Simulation summary

According to DFT-r2SCAN, Bi substituting for Au in B11 TiAu in P4/nmm (6.25% Bi) has a density of states within about 0.4 eV of the Fermi energy of 0.537 states/eV per atom.